Simulation summary

According to MS2, PbSb [Fm-3m] (on the lattice of PbBi) (remark: doubtful: the k-mesh, or the interpolation on it, may be too coarse) has a density of electronic states g(E) within roughly 0.2 eV on either side of the Fermi level of 0.697 states/eV per atom and an average band velocity magnitude at EF of 11.65 10⁵ m/s.
According to rSCAN, tetragonal Al3Co [P4/mmm, #123] has a density of electronic states g(E) within roughly 0.2 eV on either side of the Fermi level of 0.345 states/eV per atom and an average band velocity magnitude at EF of 5.193 10⁵ m/s.
According to GGA-PBEsol, VMoN2 [P-3m1] (+3% biaxial strain in the (0001) plane) has a density of electronic states g(E) within roughly 0.2 eV on either side of the Fermi level of 0.497 states/eV per atom, an average band velocity magnitude at EF of 4.575 10⁵ m/s, an energy relative to the unstrained structure of 34.63 meV/atom and an average in-plane stress (tensile positive) of 19.27 GPa.
At the LDA+SOC level, θ-TaN [P-6m2, #187] shows a density of electronic states g(E) within roughly 0.2 eV on either side of the Fermi level of 0.027 states/eV per atom.
According to GGA-PBE, CuBi [P63/mmc] (+3.6% uniaxial strain along [1-100]) has a density of electronic states g(E) within roughly 0.2 eV on either side of the Fermi level of 0.434 states/eV per atom, an average band velocity magnitude at EF of 8.156 10⁵ m/s, an energy relative to the unstrained structure of 5.178 meV/atom and a longitudinal stress in uniaxial tension (+) or compression (−) of 2.236 GPa.
At the r²SCAN level, tetragonal ZnZr2 [I4/mmm, #139] shows a density of electronic states g(E) within roughly 0.2 eV on either side of the Fermi level of 0.951 states/eV per atom and an average band velocity magnitude at EF of 3.453 10⁵ m/s.
According to optB88-vdW, Pt2Mo-type VNi2 [Immm] has a density of electronic states g(E) within roughly 0.2 eV on either side of the Fermi level of 0.850 states/eV per atom and an average band velocity magnitude at EF of 3.562 10⁵ m/s.
According to GGA-PBEsol, Pb2TiFeO6 [P4/mmm] has a density of electronic states g(E) within roughly 0.2 eV on either side of the Fermi level of 0.177 states/eV per atom, a spin polarization around the Fermi energy of -52.29 %, a modulus of rigidity (Hill average) of 90.85 GPa, a VRH Young's modulus of 231.8 GPa, an elastic stiffness constant C11 of 266.4 GPa and an elastic stiffness constant C12 of 117.2 GPa.
At the LDA level, monoclinic SiC [Cm, #8] (+1.6% uniaxial strain along [010]) shows a density of electronic states g(E) within roughly 0.2 eV on either side of the Fermi level of 0.205 states/eV per atom.
According to WC, hexagonal NbTa2N3 [P-6, #174] (remark: doubtful) has a density of electronic states g(E) within roughly 0.2 eV on either side of the Fermi level of 0.110 states/eV per atom.
According to GGA-PBE, DyPtBi [F-43m] has a density of electronic states g(E) within roughly 0.2 eV on either side of the Fermi level of 2.427 states/eV per atom, an average band velocity magnitude at EF of 0.337 10⁵ m/s, a spin polarization around the Fermi energy of -97.66 % and a largest local magnetic moment (spin contribution) of 5.052 μB.
At the GGA-PBE level, rhombohedral Pd3Cr [R-3m, #166] (on the lattice of CrNi3) shows a density of electronic states g(E) within roughly 0.2 eV on either side of the Fermi level of 0.893 states/eV per atom and an average band velocity magnitude at EF of 4.339 10⁵ m/s.
At the LDA level, hexagonal ScBN2 [P-6m2, #187] (on the lattice of AlBN2) shows a density of electronic states g(E) within roughly 0.2 eV on either side of the Fermi level of 0.383 states/eV per atom.
According to GGA-PBE, Ta2Se5 [Cmmm] has a density of electronic states g(E) within roughly 0.2 eV on either side of the Fermi level of 0.592 states/eV per atom.
According to LDA+SOC, C15 V2Zr (-2.4% biaxial strain in the (001) plane) has a density of electronic states g(E) within roughly 0.2 eV on either side of the Fermi level of 1.924 states/eV per atom.
According to WC, cubic RuZrBa2O6 [Fm-3m, #225] has a density of electronic states g(E) within roughly 0.2 eV on either side of the Fermi level of 0.270 states/eV per atom, a spin polarization around the Fermi energy of -94.91 % and a largest local magnetic moment (spin contribution) of 1.329 μB.